Ni2Cu4Sn7Sb [Pm] by PET-OMat-S (machine-learned potential) -> bulk modulus 79 GPa
Ni8Sb [I4/mmm] by PET-OMat-S (machine-learned potential) -> bulk modulus 185 GPa